DFT results

Within LAK, AlGaScYN4 (P2/m) (remark: doubtful: it includes the strain energy of another functional's geometry) is found to have an enthalpy of mixing ΔH_mix from the P2/m end members YSc2AlN4 and YGa2AlN4 of 48.28 meV per atom.